Computed values

Compound; Space group; System; Functional; Remark; Result
reaction Ir(C2H4)2Cp(g) + AlCl3(g) + 2 H2(g) → IrAl(s) + CpH(g) + 2 C2H4(g) + 3 HCl(g); -; -; ωB97M(2) with measured sublimation enthalpies and rev-vdW-DF2's formation energy of the solid; the same calculation in ωB97M-V missed its lab check; ΔrH(298 K) 2.16 eV
O diffusion along the coincidence interface of Rh(111) with two sheets of graphene; -; matched at 13:16 surface cells, rotated by 13.9°, graphene strained by -1.6% and -1.6%; RPBE+D4; "the same calculation in r2SCAN missed its lab check; an idealized interface; its dispersion energy is unsure"; solute segregation energy from the preferred site in bulk rhodium (negative for binding) -3.33 eV
TiN (100), bare; -; "reaction Mo(MeCp)(CO)2(NO) → O* + C8H7MoNO2* (Mo(MeCp)(CO)2(NO) = dicarbonyl(methylcyclopentadienyl)(nitrosyl)molybdenum) at a full inhibitor layer of acetylacetone (enol) (bound by Hacac → C5H7O2* + ½ H2; 3.4 per nm²), less one molecule per cell,, 1.78 nm² periodic slab, gas held at 10 Pa"; transition-state theory on optB88-vdW//r2SCAN+rVV10; "not checked against measurements; from a constrained structure, not a true saddle; the rate leaves out the wait in a deeper state, so may be far too fast; the top may be a constrained point on the way into the layer; with estimated vibrations"; "Arrhenius activation energy of the reaction from the adsorbed state at 250 °C 0.67 eV; decadic logarithm of the rate coefficient in s⁻¹ for reaction out of the adsorbed state at 250 °C 4.7; log10(k_−1/s⁻¹) for the reverse step at 250 °C -13.0; log10 of the probability of reaction per gas-surface collision at 250 °C -7.5"
decomposition of surface-bound MoO2Br2 to surface-bound MoO2Br and bromine adatom on Mo(111); -; -; harmonic transition-state theory on rev-vdW-DF2; "this method missed its lab check on barriers; the barrier may be too low, as DFT didn't follow the whole path; it probably has a faster way to split"; "log₁₀ of the forward rate constant kf (s⁻¹) at 200 °C 11.7; log₁₀ of the forward rate constant kf (s⁻¹) at 300 °C 11.8; log₁₀ of the forward rate constant kf (s⁻¹) at 400 °C 11.9; base-10 logarithm of the per-site reverse rate constant in s⁻¹ at 300 °C and unit coverages 6.3; log10 of the reaction probability per incident gas molecule at 300 °C 0.0"
TiCl3_ads → TiCl2_ads + Cl_ads on silicon-terminated TiSi2(111) with the C54 structure; -; -; optB88-vdW//rev-vdW-DF2; "the same calculation in rev-vdW-DF2 missed its lab check; the saddle has no imaginary mode on a rigid slab; an earlier saddle may be higher; the saddle is mainly another motion than the bond's breaking"; Ea from the adsorbed reactant 0.32 eV
CO/Pt(111) adsorption system; -; -; detailed balance with unit sticking on r2SCAN+rVV10//rev-vdW-DF2; the same calculation in rev-vdW-DF2 missed its lab check on binding energies; "desorption rate constant at 200 °C, log10(k/s⁻¹) -6.1; desorption rate constant at 300 °C, log10(k/s⁻¹) -2.2; desorption rate constant at 400 °C, log10(k/s⁻¹) 0.5"
amorphous InGaZnO4 of low density (5.24 g/cm³); -; "In atom (with a share of the trapped electrons; neighbours O at 2.06, 2.09 and 2.25 Å; nearest metal In at 2.76 Å; 2.13 Å from the defect) at an O vacancy holding one H (charge -1; as H on metal; the missing O was bonded to 2 In and 2 Zn; nearest metals In at 1.5 Å, In at 2.1 Å, Zn at 2.5 Å, Zn at 2.6 Å and Ga at 3.9 Å)"; r²SCAN; "such values missed their lab check, which had only other elements; a learned potential made the glass; metals trap two of the electrons, and in HSE06 such forms are almost never as stable as charge +1; the sign means little, as η is near 1"; "¹¹⁵In NQCC (C_Q) -282 MHz; electric-field-gradient (EFG) asymmetry η 0.99"
gaseous SnCl(SMe2); -; name: chloro(dimethyl sulfide)tin; ωB97M-V//ωB97X-D3(BJ); not checked against measurements; adiabatic ionization potential 6.17 eV
SOCl2 on partially silylated alpha-cristobalite SiO2(101) with 2.4 OSiMe3 and 2.4 OH per nm²; -; coverage 0.61 per nm², reacted: CH3SOCl2 (with CH3 from the surface, on Si); r2SCAN+rVV10; "not checked against measurements; one of several forms of this termination; other products may be lower"; adsorption energy of the reacted state relative to the gas-phase molecule (negative if exothermic) -0.80 eV
Pca21-phase HfO2 in which Zr fills adjacent cation planes normal to a in turn, on 50% of the cation sites; -; uniform switching with interconversion of polar and spacer layers, Hf16Zr16O64 supercell, no external stress; r2SCAN+rVV10; "not checked against measurements; another path to the same state is lower"; polarization reversal barrier 99.3 meV per formula unit
Pd/Si-terminated Fe2P-type Pd2Si(0001) under a thin melt-quenched SiO2 layer; -; layer of 39 atoms per nm², mean of 2 samples, cut with its top layer 1.75 Å above the next (Pd/Si) layer, termination variant 1, 145 Å² surface cell; PBEsol + Boltzmann transport; "the same calculation in r2SCAN missed its lab check on pure metals; a learned potential made the layer"; "drift-momentum loss fraction 1 − p on electron scattering (specular = 0) 0.673; slope of film resistivity versus inverse thickness per surface, thick-film limit 34.83 μΩ cm nm"
Al0.67Sc0.33N (wurtzite), B content 16.7% of cation sites; -; (0001) growth plane, -1% biaxial strain, disorder represented by a single quasi-random Al24Sc16B8N48 supercell; r2SCAN+rVV10; this method missed its lab check; "electronic dielectric constant in the basal plane 5.30; optical dielectric constant along the c-axis 5.38"
reaction of [Bi(H2O2)(OH)(H2O)4]²⁺ with HO2⁻ in water to give [Bi(HO2)2(H2O)4]⁺ and H2O; -; ligand, in any protonation state: peroxide; ωB97M-V/SMD//B3LYP-D4 with 12 explicit outer waters; "this method missed its lab check; the method's mean absolute error on like measurements is 1.8 log units"; "log10 of the stability constant at 25 °C 6.9; ΔrG° at 25 °C -39.6 kJ mol⁻¹"
zincblende Si0.5Ge0.5; F-43m; Re_Si, ordered alloy, total magnetic moment 2 μB for q = +1 and 1 μB for q = 0; HSE06; -; "(+1/0) donor level above the valence band 0.04 eV; donor ionization energy (+1/0) 1.06 eV"
amorphous Al2O3/amorphous In3GaZn2O8 heterostructure; -; "Al atom (bonded to 4 O at 1.74 to 1.88 Å; 2.7 Å from the defect's centre; 5.0 Å into the amorphous Al2O3 from the interface) at an O vacancy with added N (charge +1; 5.2 Å into the amorphous Al2O3 from the interface) in a stack"; HSE06; "one small model of the interface; includes a wider rearrangement of the stack"; aluminum partial atomic charge (IAO scheme, ground state) 1.36 e
SiH3(NiPr2) on clean Ta(110); -; molecularly adsorbed at 0.81 per nm²; rev-vdW-DF2; "the same calculation in r2SCAN+rVV10 missed its lab check; at best metastable, as a reacted form is lower in r2SCAN+rVV10"; adsorption energy (negative if bound) -2.45 eV
gas-phase electron-impact dissociative ionization e + AlCl(PH3) → Al(PH3)⁺ + Cl + 2e; -; -; B2GP-PLYP-D3(BJ)//ωB97X-D3(BJ); not checked against measurements; thermodynamic energy threshold E_thr at 0 K 10.27 eV
Co(acac)2 adsorbed on Al/Co-terminated CoAl(110); -; acac: acetylacetonate; rev-vdW-DF2; this method missed its lab check on binding energies; "free energy of adsorption with harmonic vibrational contributions at 200 °C and 10 Pa -1.01 eV; free energy of adsorption with harmonic vibrational contributions at 300 °C and 10 Pa -0.64 eV; free energy of adsorption with harmonic vibrational contributions at 400 °C and 10 Pa -0.27 eV"
ligand exchange reaction [Ni(H2O)6]²⁺ + C5H5N → [Ni(C5H5N)(H2O)5]²⁺ + H2O in water; -; ligand, in any protonation state: pyridine; ωB97M-V/SMD//B3LYP-D4 with 12 explicit outer waters; "this method missed its lab check; the method's mean absolute error on like measurements is 1.8 log units"; "log10 of the stability constant at 25 °C 6.0; ΔrG° at 25 °C -34.5 kJ mol⁻¹"
dissociation of adsorbed SiClOH into adsorbed OH and SiCl on the Si-terminated Mo3Si(110) surface; -; -; optB88-vdW//rev-vdW-DF2; the same calculation in rev-vdW-DF2 missed its lab check; Ea from the adsorbed reactant 0.46 eV
an isolated pair of neutral Ru atoms; -; lowest electronic state found; scalar-relativistic r2SCAN; -; "highest occupied molecular orbital energy at a separation of 1.3 Å -2.56 eV; highest occupied molecular orbital energy at a separation of 1.4 Å -2.91 eV; highest occupied molecular orbital energy at a separation of 1.5 Å -3.18 eV; highest occupied molecular orbital energy at a separation of 1.6 Å -3.41 eV; highest occupied molecular orbital energy at a separation of 1.8 Å -3.76 eV; highest occupied molecular orbital energy at a separation of 2 Å -4.63 eV"
interstitial H near the Si(001)/Si3N4 interface; -; interface 2, 0.2 Å deep in Si, 1 bonded N neighbours when charged +1, 1 bonded Si when charged -1; HSE06; "one site in one model; this method missed its lab check"; isotropic N-14 hyperfine coupling constant of the atom with the largest spin density, charge state 0 21.5 MHz
rock salt AlN with Mg on 8.33% of the cation sites and Zr on 8.33% of the cation sites; -; stress-free, one quasi-random Al40Mg4Zr4N48 cell; LDA; the same calculation in r2SCAN+rVV10 missed its lab check; relative energy (wurtzite phase = 0) 122.6 meV per formula unit
gaseous CF4; -; name: carbon tetrafluoride; PBE0-D3(BJ)//ωB97X-D3(BJ); -; vertical ionization potential 15.52 eV
gas-phase dissociative electron attachment e⁻ + Sr(allyl)2 → Sr(allyl) + allyl⁻; -; -; ωB97M-V//ωB97X-D3(BJ); not checked against measurements; thermodynamic energy threshold E_thr at 0 K 2.01 eV
CH3OH* → CH3* + OH* on W(110); -; -; rev-vdW-DF2; not checked against measurements; surface reaction energy ΔE, each adsorbate in its own cell -1.84 eV
one Ni adatom on freestanding perfect 1H-MoS2 monolayer with the in-plane lattice expanded by 2% biaxially; -; -; RPBE on r2SCAN+rVV10 geometries; the same calculation in r2SCAN+rVV10 missed its lab check; "binding strength at the deepest site, measured from the isolated atom (positive if bound) 2.73 eV; ETS (through-sheet penetration, free atom = 0) 0.29 eV"
outward migration of nitrogen at Ir(111); -; θ_N = 5.2 nm⁻² (3 atoms/cell), least-bound atom, IS: lowest minimum at depth 2.15–4.3 Å, FS: lowest subsurface minimum at depth ≤ 2.15 Å, rest of the adlayer still adsorbed; rev-vdW-DF2; not checked against measurements; "zero-point-exclusive overall barrier height 2.07 eV; ZPE correction to the activation energy -0.03 eV; attempt frequency at 300 °C 9.1e+12 s⁻¹"
GaF3(01-12) at its fivefold site; -; ligand transfer F* + AlCl(CH3)2 → Cl* + AlF(CH3)2, which hands Cl to a top Ga atom (originally bonded to 5 F), simulation cell with a 2.01 nm² cross-section parallel to the surface; r2SCAN+rVV10; not checked against measurements; binding energy of the reactant on the surface before reaction (negative if bound) -2.33 eV
vacancy-compensated Al-doped Pca2₁ Hf0.5Zr0.5O2, Al on 6.25% of cation sites and vacancies on 1.56% of O sites; -; biaxially strained (0%) (001) film, one Hf15Zr15Al2O63 special quasi-random supercell, monodomain state, direction 1 the long axis and direction 3 the polar axis, with P measured from fluorite; r2SCAN+rVV10; not checked against measurements; "piezoelectric stress coefficient e33 -1.37 C/m2; piezoelectric stress coefficient e31 -1.75 C/m2; piezoelectric stress coefficient e32 -1.69 C/m2; piezoelectric stress coefficient e15 -0.29 C/m2; piezoelectric stress coefficient e24 0.95 C/m2"
clean wurtzite ZnO(10-10); -; "N atom (in C9H24HfN3; bonded to 2 C and Hf) of the adsorbed product of the step Hf(NEtMe)4 → Hf(NEtMe)3* + NEtMe*, surface coverage 0.75 nm⁻²"; HSE06 ΔSCF on r2SCAN+rVV10 geometries; "not checked against measurements; the product may have lower forms"; XPS chemical shift of N 1s referenced to N bonded to 2 C and one Hf in TEMAHf vapor 0.02 eV
dissociation of adsorbed CH3NH into CH2NH* and H* on Si-terminated TaSi2(10-12); -; -; optB88-vdW//rev-vdW-DF2; the same calculation in rev-vdW-DF2 missed its lab check; Ea from the adsorbed reactant 1.67 eV